Simulation summary

[SOGGA] BeHgS2 [P-4m2, #115], Al_Hg, substituted fraction x = 1/8: energy of substitution = -0.59 eV
[r²SCAN+rVV10] LaBiO2Te [I4mm, #107], Ge_Bi, substituted fraction x = 1/5 (remark: doubtful: the moment doesn't fit the electron count, so bands are partly filled on this k-mesh): net magnetic moment of the simulation cell (spin only) = 0.770 μB, maximum site-projected spin moment = 0.146 μB